Calculated properties

Li$_{2}$GeO$_{3}$ (space group Pna2$_{1}$) / r2SCAN, of the electrons alone, at long wavelengths / refractive index 1.696 / birefringence 0.035; vs observed: Li2GeO3 (Cmc21): refractive index 1.7 (at 589 nm)
SbAsF$_{6}$ (space group Fdd2) / r2SCAN, of the electrons alone, at long wavelengths / refractive index 1.567 / birefringence 0.077
ordered Sr$_{0.5}$Ca$_{0.5}$ZrO$_{3}$ (space group P4$_{2}$mc) / PBEsol, of the electrons alone, at long wavelengths / refractive index 2.159 / birefringence 0.013
NaOH (space group P2$_{1}$) / r2SCAN, of the electrons alone, at long wavelengths / refractive index 1.515 / birefringence 0.030; vs observed: NaOH (orthorhombic, Cmcm): refractive index 1.457 (at 589 nm, least principal value)
simmonsite (Na$_{2}$LiAlF$_{6}$) / r2SCAN, of the electrons alone, at long wavelengths / refractive index 1.379 / birefringence 0.001
RbB$_{2}$F$_{7}$ (space group P1) / r2SCAN, of the electrons alone, at long wavelengths / refractive index 1.319 / birefringence 0.013
Sm$_{2}$ScV$_{3}$O$_{12}$ (space group I4$_{1}$/amd) / r2SCAN, of the electrons alone, at long wavelengths / refractive index 2.037 / birefringence 0.226
NaTe$_{2}$O$_{6}$ (space group P2) / r2SCAN, of the electrons alone, at long wavelengths / refractive index 1.890 / birefringence 0.447